[HSE06 on r²SCAN+rVV10 geometries] a free-standing (011) film of 8 cation layers cut from polar orthorhombic (Pca21) Hf0.5Zr0.5O2, polar axis c, Hf and Zr in alternate planes, at +1.5% biaxial strain, bare (remark: not checked against measurements; it may have no barrier to the lower form; only metastable; the k-mesh can miss a band edge): depth of the bulk conduction band minimum below the vacuum level of the positive polar face = 0.57 eV, bulk-referenced electron affinity (negative polarization face) = 2.36 eV
[HSE06 on r²SCAN+rVV10 geometries] a free-standing (100) film of 6 cation layers cut from antipolar orthorhombic (Pbca) HfO2, indexed on a 10.0 × 5.2 × 5.0 Å cell, with 2 NH3 taken up on each face per 26 Å² cell (remark: not checked against measurements; sensitive to the arrangement of H; the k-mesh can miss a band edge): Eea relative to the bulk conduction-band edge (mean of both sides) = -0.79 eV
[r²SCAN+rVV10] theta-Al2O3 (001) slab model (space group C2/m, 6 cation layers, no substrate), indexed with a = 11.8 Å, b = 2.9 Å, c = 5.6 Å, clean slab biaxially strained by -2% (remark: not checked against measurements; the k-mesh can miss a band edge): Eea relative to the bulk conduction-band edge (mean of both sides) = 4.55 eV
[r²SCAN+rVV10] substrate-free cubic CeO2 film (Fm-3m fluorite phase, (111) orientation, 5 cation layers), HF uptake: 5 per 51 Å² per face (remark: not checked against measurements; some molecules are loosely bound and turn easily; sensitive to the arrangement of H; the k-mesh can miss a band edge): Eea relative to the bulk conduction-band edge (mean of both sides) = 5.86 eV